Q: What does DFT (r2SCAN) give for the neutral V_N defect in Zn2TaN3 (Cmc2_1)?
A: The ΔM_tot per vacancy is 1 μ_B.